| compound | space group | case | theory | surface formation energy [J/m2] |
|---|---|---|---|---|
| B2 MgLi | Pm-3m | (110) surface, 14.5 Å film | DFT (PBEsol) | 0.74 |